DFT results

We ran transition-state theory on rev-vdW-DF2//r2SCAN+rVV10 on the reaction O-H* + Hf(NMe2)4 → O-Hf(NMe2)3* + HNMe2 (Hf(NMe2)4 = tetrakis(dimethylamido)hafnium) at a full inhibitor layer of (dimethylamino)trimethylsilane (bound by SiMe3(NMe2) + H* → SiC3H9* + C2H7N; 2.0 per nm²), less one molecule per cell, on β-Si3N4(0001) slab carrying 6.0 OH and 6.0 NH surface groups per nm² (1.50 nm² slab cell, gas phase at 10 Pa) (remark: not checked against measurements; from a constrained structure, not a true saddle; the slab has a lower form; with estimated vibrations) and found that its log10 of the net rate per site in s⁻¹, ignoring competing reactions (150 °C) is 4.1, its log10 of the net rate per site in s⁻¹, ignoring competing reactions (250 °C) is 4.1 and its log10 of the net rate per site in s⁻¹, ignoring competing reactions (350 °C) is 4.0.
We ran transition-state theory on ωB97M-V//r2SCAN+rVV10 on the reaction O-H* + HfCp2Me2 → O-Hf(C5H5)Me2* + CpH (HfCp2Me2 = bis(cyclopentadienyl)dimethylhafnium) on amorphous Al2O3 with 7.2 OH per nm² (1.11 nm² cell, gas at 10 Pa) (remark: r2SCAN+rVV10 missed its lab check on sticking probabilities; a lower path may exist; includes a surface proton's move; one patch of a glass that a learned potential made; the slab has a lower form; with estimated vibrations) and found that its log10 of the net rate per site in s⁻¹, ignoring competing reactions (150 °C) is -2.0, its log10 of the net rate per site in s⁻¹, ignoring competing reactions (250 °C) is -2.2, its log10 of the net rate per site in s⁻¹, ignoring competing reactions (350 °C) is -2.3 and its log10 of the net rate per site in s⁻¹, ignoring competing reactions (450 °C) is -2.3.